First-principles data

- Ti2CaSr2O7 (I4mm): vdW-DF-cx electron effective mass m* 0.59 m_e